DFT results

## gas-phase formation of AlH₂(CH₃) and GeH₃CH₃ from AlH(CH₃)₂ and GeH₄ via ligand exchange
PW6B95-D3(BJ)//ωB97X-D3(BJ) results
remark: not checked against measurements
activation enthalpy ΔH‡ at 298 K for the singlet pathway from isolated reactants: 102.7 kJ/mol

## protonolysis reaction In(CH₃)₃ + (CH₃)₂NNH₂ → In(CH₃N(CH₃)NH)(CH₃)₂ + CH₄ in the gas phase
r²SCAN-D4//ωB97X-D3(BJ) results
remark: the same calculation in ωB97M-V missed its lab check on activation energies
activation enthalpy ΔH‡ at 298 K for the singlet pathway from isolated reactants: 40.4 kJ/mol

## gas-phase formation of CoHCl and SiCl(CH₃)₃ from CoCl₂ and SiH(CH₃)₃ via ligand exchange
PBE0-D3(BJ)//ωB97X-D3(BJ) results
remark: not checked against measurements; the saddle lies below the separated products
enthalpy change from separated reactants to the quartet-path TS at 298 K: 36.7 kJ/mol

## gas-phase reaction of the precursor Rh(hfac)(CO)₂ with the co-reactant H₂O, giving RhH(hfac)(OH)(CO)₂ by oxidative addition, hfac: hexafluoroacetylacetonate
r²SCAN-D4//ωB97X-D3(BJ) results
remark: the same calculation in ωB97M-V missed its lab check on activation energies
activation enthalpy ΔH‡ at 298 K for the singlet pathway from isolated reactants: 149.8 kJ/mol

## gas-phase oxygen transfer Rh(EtCp) + N2O → RhO(EtCp) + N2
PW6B95-D3(BJ)//ωB97X-D3(BJ) results
remark: the same calculation in ωB97M-V missed its lab check on activation energies; a far lower saddle may exist
298 K activation enthalpy for the triplet channel measured from the separated-reactant asymptote: -34.5 kJ/mol

## gas-phase ligand exchange MoO2(acac)2 + SiH2I2 → MoO2(acac)I + SiH2IOC(CH3)(CHC(CH3)(O)), acac: acetylacetonate
ωB97M-V//ωB97X-D3(BJ) results
remark: not checked against measurements; a far lower saddle may exist
activation enthalpy ΔH‡ at 298 K for the singlet pathway from isolated reactants: 25.9 kJ/mol

## gas-phase formation of SiBr₂(CH₃)₂ and Al(CH₃)₂Br from SiBr₃CH₃ and Al(CH₃)₃ via ligand exchange
PBE0-D3(BJ)//ωB97X-D3(BJ) results
remark: not checked against measurements
activation enthalpy ΔH‡ at 298 K for the singlet pathway from isolated reactants: 68.0 kJ/mol

## gas-phase protolysis Pt(CH3)3Cp + N2H4 → Pt(NH2NH)(CH3)3 + CpH
PBE0-D3(BJ)//ωB97X-D3(BJ) results
remark: the same calculation in ωB97M-V missed its lab check on activation energies; the saddle lies below the separated products
activation enthalpy ΔH‡ at 298 K for the singlet pathway from isolated reactants: 73.9 kJ/mol